Relaxed structures from a DFT study of interstitial O near the interface of amorphous HfO2 on amorphous In3GaZn2O8

They can include metastable forms and reference structures, such as a clean host or a free molecule. Learned potentials proposed many of the starting structures, and made any amorphous part.

A periodic cell (Ga20Hf80In60O321Zn40, charge -2), relaxed in HSE06:
521
Lattice="11 11 0 -11 11 0 0 0 26.6804" pbc="T T T"
O -5.754 14.348 0.029
In -9.196 9.23 0.172
In 1.772 9.198 0.311
O 4.355 16.756 0.31
O 4.318 5.819 0.351
O -5.933 10.983 0.491
O 4.169 11.205 0.579
O -7.465 8.277 0.699
O 3.587 8.345 0.741
Ga 0.837 4.027 0.773
Ga 0.772 15.133 0.757
O -0.456 5.383 0.939
O -0.596 16.447 0.918
In -1.383 1.722 0.963
In -1.387 12.9 0.952
Zn -5.937 12.779 1.111
Zn 4.911 12.902 1.121
O 0.437 18.765 1.077
O 0.441 7.801 1.163
O 6.756 9.843 1.346
O -3.961 5.294 1.436
Zn -4.042 7.387 1.388
O -3.995 16.42 1.442
Zn 6.834 7.549 1.534
O -3.52 9.691 1.464
O -2.103 7.362 1.554
O -2.183 18.494 1.639
In -1.311 9.418 1.783
O -10.104 10.169 1.831
In -1.05 20.294 1.837
O 0.601 2.531 1.942
O 0.803 10.271 1.873
In -9.038 11.92 1.912
O 1.899 16.117 1.945
O 1.949 5.045 1.966
In -6.045 9.514 1.953
O 0.495 13.696 1.958
In 3.707 6.568 2.134
In 4.731 9.708 2.089
Zn -5.235 15.086 2.056
In 3.683 17.555 2.069
Zn -3.719 11.424 2.325
In -2.083 5.265 2.358
Ga 0.749 6.429 2.415
O 9.294 11.18 2.405
O -7.435 13.144 2.45
Zn 5.866 15.2 2.45
In -2.185 16.377 2.409
Ga 0.752 17.522 2.443
O -1.694 11.437 2.475
In 1.744 12.043 2.467
O -4.569 13.26 2.483
O 3.397 13.272 2.499
O -1.879 3.156 2.683
O -5.57 7.622 2.727
O 6.052 13.331 2.724
O -1.918 14.312 2.804
O 5.36 7.697 2.908
O -7.762 10.415 2.927
Zn 7.44 10.753 2.919
O 3.068 10.485 3.207
Zn 2.972 3.818 3.27
O 2.146 7.335 3.266
Zn 2.953 14.946 3.32
O 2.186 18.356 3.273
O 4.601 4.984 3.362
O 4.548 16.125 3.471
O -5.176 10.708 3.565
O -0.528 6.046 3.657
O -0.495 16.938 3.652
In 1.567 9.189 3.809
In -9.246 9.275 3.787
O 5.704 10.694 3.819
Zn 7.648 13.467 3.832
O -0.677 9.15 3.896
Zn -6.721 11.875 3.862
Zn 4.489 12.223 3.856
Zn -3.315 13.483 3.944
O -0.313 19.948 3.882
In -0.076 3.105 4.022
In -0.095 14.586 4.002
O -3.125 5.647 4.212
O 8.172 9.26 4.23
O 0.565 1.086 4.333
O 0.622 12.413 4.318
O -3.102 16.863 4.377
In -1.049 11.157 4.539
In 9.841 10.806 4.615
O 1.765 3.87 4.748
In 5.59 6.387 4.731
In -5.243 6.618 4.657
In -1.769 7.426 4.656
In -1.754 18.517 4.662
O -3.719 8.123 4.839
O 8.131 11.906 4.837
O 1.793 15.031 4.838
O -2.976 11.677 4.916
In -4.346 9.955 5.353
In 6.516 9.639 5.506
O -7.577 12.244 5.497
O 3.465 12.47 5.467
O -1.233 3.692 5.621
O 6.976 14.17 5.619
O -3.855 14.057 5.678
O -1.208 14.808 5.702
O 3.828 17.936 5.717
Ga -2.94 4.677 5.817
O 3.686 6.74 5.83
O 1.803 9.065 5.861
O -9.088 9.309 5.864
Ga -2.976 15.696 5.926
O 6.458 7.711 6.053
In 2.49 5.071 6.278
In -9.528 12.022 6.258
In 1.528 12.389 6.254
In 2.592 16.317 6.264
O -4.703 5.573 6.356
O -6.218 9.689 6.385
O -4.821 16.221 6.413
O 4.574 9.735 6.463
O -0.27 11.105 6.53
O -1.164 7.972 6.551
Ga 3.339 8.359 6.635
Ga -7.601 8.465 6.63
O 10.598 10.926 6.593
O -1.119 18.912 6.575
Ga 4.206 11.486 6.84
In 7.604 12.478 6.786
Ga -6.776 11.38 6.925
In -3.331 12.422 6.938
Zn 5.488 14.636 6.875
Zn 0.261 9.196 6.999
Zn -5.525 14.478 6.952
Zn 0.34 20.108 7.046
O -3.455 10.35 7.19
O 7.428 10.448 7.201
O -5.405 12.484 7.333
O -2.222 5.33 7.416
O 5.553 12.601 7.383
O 3.716 4.04 7.525
O 0.943 5.457 7.535
O 3.815 15.284 7.52
O 1.014 16.594 7.518
O -2.277 16.322 7.555
In -0.518 3.928 7.67
Zn 6.152 6.675 7.707
In -0.449 15.067 7.695
O 0.772 2.202 7.9
Ga -1.917 7.067 7.922
O -8.299 11.291 7.918
O 2.691 11.463 7.875
O 0.836 13.383 7.949
Ga -1.907 18.07 7.968
O -2.016 2.288 8.073
O -1.919 13.303 8.116
Zn -4.643 6.088 8.175
O 2.871 19.102 8.358
O 2.966 8.082 8.475
In -0.674 11.567 8.583
In 10.248 11.555 8.587
O -3.5 7.601 8.746
O 7.541 7.696 8.768
O 6.329 15.096 8.816
O 0.562 9.751 8.881
O 0.492 20.745 8.92
Zn 1.355 6.627 9.035
O -4.774 14.612 8.955
Zn 1.463 17.75 9.046
In -3.951 9.783 9.107
In 7.039 9.823 9.124
O -0.67 7.011 9.269
Zn -8.92 12.953 9.347
O -0.62 18.032 9.3
In 2.669 9.983 9.427
Zn 5.395 12.368 9.374
Zn -5.51 12.458 9.392
Zn 2.11 13.059 9.395
In 4.344 4.402 9.504
O 5.332 6.381 9.519
In -8.348 9.842 9.545
O -6.052 10.447 9.569
O 4.915 10.447 9.598
In 4.317 15.506 9.559
O -1.866 9.997 9.729
O -3.688 11.969 9.703
In -2.94 14.398 9.735
In -3.014 3.327 9.765
O -1.021 4.227 9.793
O -5.734 6.439 9.841
O 9.049 10.062 9.79
O 7.239 12.17 9.805
O -0.937 15.257 9.816
O -7.078 13.404 9.902
O 3.991 13.51 9.916
O 2.722 5.623 10.2
Ga -0.464 8.763 10.273
O 2.669 16.669 10.285
Ga -0.504 19.798 10.293
O -0.603 1.233 10.526
In 3.797 7.352 10.537
O -0.53 12.205 10.522
O 1.214 7.816 10.747
O 2.326 11.524 10.749
Ga -1.232 5.905 10.787
In 6.975 7.048 10.838
O -8.747 11.461 10.765
Ga -1.208 16.924 10.794
O 1.276 18.98 10.784
In -3.989 7.102 10.969
O -4.367 9.116 11.143
O 6.528 9.051 11.097
O -3.012 16.27 11.122
In 3.773 18.22 11.131
O 1.613 2.995 11.17
O -3.023 5.29 11.181
O 1.65 14.011 11.207
In -2.414 11.544 11.253
In 8.539 11.602 11.318
O -1.88 18.662 11.328
O -1.848 7.666 11.354
O 3.471 9.108 11.495
Ga -5.851 10.176 11.494
In -0.404 3.055 11.614
O -7.442 9.175 11.561
Ga 5.079 10.127 11.56
In -0.385 14.036 11.594
O -2.495 13.69 11.717
O -2.513 2.723 11.789
Zn -10.294 11.38 11.856
Zn 0.788 11.377 11.874
In -7.474 12.911 11.92
In 3.568 12.956 11.949
O 4.018 4.036 12.105
In 2.046 4.819 12.063
O -0.131 9.672 12.085
In 2.034 15.816 12.142
O -0.241 20.683 12.122
O -0.135 5.23 12.157
O -5.583 11.894 12.243
O 4.037 15.082 12.164
O -0.143 16.243 12.187
O 5.276 6.755 12.346
O 5.385 11.88 12.256
O -5.599 6.776 12.55
In 1.374 8.277 12.766
In 1.288 19.329 12.831
Zn -2.919 4.266 12.926
Zn -2.96 15.208 12.864
O 7.993 10.649 13.028
O -2.882 10.702 13.042
In -1.831 8.791 13.111
In -1.935 19.765 13.09
O -0.221 1.5 13.175
Ga 4.968 5.131 13.18
O -0.182 12.524 13.152
O 2.588 17.611 13.212
Ga 4.997 16.124 13.288
O 2.261 6.446 13.431
O 5.147 9.831 13.627
O -8.397 11.997 13.57
O 2.596 12.006 13.562
O -5.792 9.863 13.686
O -4.615 15.138 13.747
O 6.419 15.128 13.814
O 1.22 3.886 13.931
O -0.298 7.532 13.913
Zn 5.781 7.992 13.854
O -0.346 18.494 13.885
Zn -5.115 8.064 13.989
O 1.217 14.936 13.964
O 7.648 7.699 14.061
O -3.258 7.784 14.136
Hf -4.632 11.409 14.198
Hf 6.332 11.386 14.205
Zn -7.618 10.369 14.331
Zn 3.348 10.367 14.345
O -1.73 4.636 14.413
Hf 0.089 5.622 14.375
O -1.818 15.582 14.396
Hf -0.047 16.582 14.381
Hf 1.185 2.03 14.679
O -8.773 8.777 14.68
O 2.246 8.76 14.667
Zn -1.219 11.72 14.679
Zn 9.787 11.727 14.75
Hf 1.18 13.035 14.693
O 4.34 5.32 14.943
O 4.339 16.315 15.028
O -5.784 12.924 15.071
O 5.233 12.938 15.098
Hf 3.106 6.96 15.364
O -10.515 10.936 15.403
O 0.484 10.954 15.391
O -2.92 11.437 15.397
O 8.055 11.448 15.393
Hf 3.142 17.997 15.355
Zn -2.75 17.708 15.541
Zn -2.65 6.743 15.576
O 4.887 7.954 15.624
O -0.559 2.428 15.696
O -6.104 7.992 15.683
O -0.568 13.438 15.656
Hf -5.191 14.904 15.716
Hf 5.857 14.905 15.78
O 1.476 16.929 15.819
O 1.535 5.812 15.945
O 5.812 10.739 16.145
O -5.127 10.774 16.19
O -8.539 13.38 16.227
O 2.467 13.398 16.224
O -1.017 16.949 16.242
O -0.94 5.976 16.265
O -7.872 10.727 16.294
O 3.098 10.745 16.293
Hf -1.711 3.905 16.419
O -4 5.457 16.38
O -3.524 13.805 16.352
O 7.519 13.823 16.392
Hf -1.762 14.859 16.42
O -4.055 16.435 16.375
Hf -9.616 9.736 16.674
Hf 1.367 9.741 16.674
Hf -6.646 12.224 16.832
Hf 4.343 12.226 16.835
O 7.638 7.937 17.038
O -3.341 7.938 17.095
Hf -5.173 8.944 17.21
Hf 5.798 8.911 17.154
O 2.478 7.84 17.281
Hf -3.213 11.923 17.311
Hf 7.803 11.934 17.323
O -6.315 14.397 17.313
O 4.681 14.393 17.338
O 2.499 18.829 17.276
O -0.201 8.303 17.414
O -0.202 19.293 17.375
O 0.124 4.1 17.629
O 0.146 15.128 17.579
Hf 0.641 17.422 17.64
Hf 0.654 6.43 17.692
O -1.53 10.685 17.692
O 9.484 10.688 17.664
Hf 2.003 3.318 17.905
Hf 2.022 14.327 17.91
O -2.351 4.657 18.222
O -1.745 13.094 18.214
O -2.369 15.656 18.202
O -1.763 2.059 18.294
O -5.05 12.274 18.306
O 5.949 12.271 18.307
Hf -3.928 17.015 18.335
Hf -1.967 19.811 18.324
Hf -3.895 6.026 18.351
O -5.679 7.391 18.427
O 5.301 7.372 18.4
Hf -1.95 8.811 18.384
O -6.483 9.896 18.54
O 4.498 9.877 18.501
O -3.766 10.03 18.546
O 7.218 10.025 18.481
O -9.698 10.662 18.481
O 1.29 10.69 18.468
O 2.194 5.163 18.743
O -7.625 12.905 18.673
O 3.364 12.896 18.675
O 2.19 16.194 18.707
O 0.908 2.12 19.128
O 0.895 13.154 19.117
Hf -0.505 0.557 19.239
Hf -0.502 11.575 19.225
O -5.006 15.793 19.331
O 5.98 15.817 19.314
Hf -7.366 8.149 19.378
Hf 3.625 8.141 19.387
Hf -5.751 13.98 19.424
Hf 5.252 14.001 19.448
Hf -0.944 14.694 19.407
Hf -0.953 3.663 19.452
O -0.302 5.87 19.532
O -2.64 7.179 19.527
O -0.312 16.899 19.485
O -2.654 18.186 19.464
O 1.517 18.729 19.745
O 1.516 7.71 19.761
O -0.966 9.482 20.041
Hf 5.889 10.694 19.993
O -0.991 20.485 20
Hf -5.055 10.691 20.073
Hf -8.477 11.668 20.075
Hf 2.502 11.687 20.097
O -4.165 13.39 20.486
O 6.834 13.459 20.513
Hf 1.539 16.798 20.631
O -1.146 1.923 20.73
O -2.282 4.486 20.75
Hf 1.55 5.77 20.654
O 3.643 6.565 20.672
O -8.259 9.706 20.739
O 2.729 9.719 20.736
O -6.466 12.019 20.713
O 4.522 12.042 20.714
O -1.18 12.957 20.674
O -2.279 15.504 20.715
O 3.645 17.578 20.665
O -5.897 9.026 20.907
O 5.091 9.023 20.875
O 0.498 3.978 21.04
O -10.335 11.176 21
O 0.648 11.199 20.992
O 0.48 15.033 21.003
O -6.669 14.66 21.149
Hf -1.693 17.35 21.119
Hf -1.668 6.324 21.159
Hf 0.744 9.081 21.224
O 4.315 14.694 21.157
Hf 0.724 20.075 21.187
O 7.325 10.654 21.331
O -3.634 10.602 21.444
O -8.665 12.904 21.717
O 2.291 12.952 21.708
O 0.141 6.959 21.909
O 0.116 17.988 21.869
Hf -3.505 14.46 21.958
Hf 7.486 14.479 22.025
O -2.975 18.621 22.032
Hf 0.358 2.131 22.078
O -2.851 7.626 22.144
Hf 0.287 13.188 22.06
Hf 4.407 5.455 22.23
Hf 4.416 16.498 22.232
O -4.565 5.219 22.399
O -4.572 16.168 22.355
O 2.286 5.574 22.534
O 2.272 16.644 22.529
Hf -7.076 9.124 22.58
Hf 3.972 9.09 22.599
Hf 8.245 9.532 22.588
Hf -2.649 9.547 22.725
Hf -6.805 13.13 22.652
Hf 4.135 13.153 22.657
O 2.045 8.498 22.823
O 1.98 19.557 22.812
O -0.749 20.406 22.787
O -0.627 9.415 22.872
O -2.149 16.426 23.044
O -2.114 5.329 23.096
O -6.752 11.011 23.107
O 4.155 11.034 23.089
O 4.966 7.308 23.199
O -4.759 13.317 23.242
O -2.064 13.651 23.232
O -2.138 2.593 23.31
O -6.185 7.375 23.278
O 6.163 13.323 23.259
O 0.434 11.836 23.643
O 4.05 15.062 23.642
O 0.622 0.655 23.728
O -6.918 15.006 23.651
Hf -3.803 17.615 23.729
O 0.429 3.205 23.822
Hf -3.664 6.59 23.819
Hf 1.366 6.808 23.843
O 0.423 14.367 23.781
Hf 1.368 17.874 23.817
O 7.305 8.679 24.17
O 8.583 10.907 24.207
O -3.616 8.65 24.286
O -2.257 10.904 24.306
Hf -1.316 15.278 24.517
Hf -1.271 4.159 24.575
Hf -3.374 12.665 24.641
O -7.721 12.813 24.567
O 3.165 12.878 24.59
Hf 7.492 12.683 24.714
Hf -0.511 21.262 24.688
O 3.965 9.109 24.754
O -7.254 9.186 24.846
Hf -0.225 10.258 24.779
O -0.012 5.799 24.936
O -4.795 11.177 24.919
O -0.073 16.962 24.903
O -5.181 5.825 25.006
O 2.889 6.266 25.002
O -5.259 16.716 24.979
O 2.826 17.317 25.045
O 0.584 8.312 25.245
Hf -6.814 11.094 25.238
Hf 3.946 11.075 25.213
O 6.03 11.194 25.15
Hf 1.082 13.001 25.194
O 0.584 19.53 25.224
Hf 1.21 1.875 25.272
O -2.991 14.508 25.427
O -2.596 17.226 25.444
O -2.98 3.495 25.497
O -2.523 6.268 25.486
O 1.883 10.716 25.547
Hf 3.883 4.357 25.622
Hf -6.458 7.384 25.582
Hf 4.574 7.369 25.619
Hf 3.815 15.316 25.61
Hf 7.303 9.855 26.035
Hf -3.596 9.908 26.067
O -0.099 0.538 26.198
O -0.392 3.074 26.232
O -0.232 11.762 26.208
O -0.44 14.254 26.184
O 2.179 3.505 26.277
Zn -4.265 4.66 26.323
O -1.568 9.201 26.254
O 2.122 14.529 26.303
Zn -4.083 15.839 26.285
Hf -1.003 18.108 26.35
O -1.705 20.165 26.267
Hf -0.898 7.09 26.356
O 6.26 8.086 26.395
O 5.251 14.2 26.424
O -4.901 8.321 26.533
O -8.562 11.312 26.468
O 8.024 11.924 26.559
O -3.062 12.004 26.63
